At the r²SCAN+rVV10 level, tetragonal calcium hexafluorophosphate (Ca(PF₆)₂) in P-4m2 shows a density of 2.88 g/cm³, an energy above competing phases of 21 meV/atom and a cohesive energy of 4.45 eV/atom.
According to r²SCAN+rVV10, tetragonal zinc sulphide (ZnS) in P4₂/mnm has a density of 3.98 g/cm³, an energy above competing phases of 59 meV/atom and a cohesive energy of 3.29 eV/atom. Experimentally, ZnS (phase not stated) has a cohesive energy of 3.18 eV per atom (heats of formation). Experimentally, ZnS (wurtzite 2H, P63mc) has a density of 4.084 g/cm³ (X-ray density).
At the r2SCAN meta-GGA level, BaPt4Ge12 in Im-3 (no spin) shows a density of 8.97 g/cm³, a cohesive energy of 4.56 eV/atom and a states at Fermi level of 0.508 per eV per atom.
At the r²SCAN+rVV10 level, orthorhombic lead monoxide (PbO) in Ibam shows a density of 9.58 g/cm³, an energy above competing phases of 9 meV/atom and a cohesive energy of 4.24 eV/atom. Measurements on PbO (phase not stated) find a density of 9.35 g/cm³. Measurements on PbO (red, P4/nmm) find a cohesive energy of 3.4214 eV per atom (0 K).
At the r2SCAN meta-GGA level, orthorhombic AgIrO₃ in Pmma shows a density of 9.51 g/cm³, an energy above competing phases of 39 meV/atom and a states at Fermi level of 0.54 per eV per atom.
At the r²SCAN+rVV10 level, tetragonal K₂SnTe₅ in I4/mcm shows a density of 5.03 g/cm³, an energy above competing phases of -20 meV/atom and a cohesive energy of 2.88 eV/atom. Measurements on it find a density of 5.02 g/cm³ (tetragonal, X-ray density).
At the r2SCAN meta-GGA level, YbB6 in Pm-3m shows a density of 5.69 g/cm³, a cohesive energy of 6.09 eV/atom and a states at Fermi level of 0.246 per eV per atom. As measured, it has a density of 5.56 g/cm³ (cubic, CsCl type).
At the r2SCAN meta-GGA level, triclinic SrZr(PO₄)₂ in P-1 shows a density of 3.91 g/cm³, an energy above competing phases of 5 meV/atom and a cohesive energy of 6.14 eV/atom.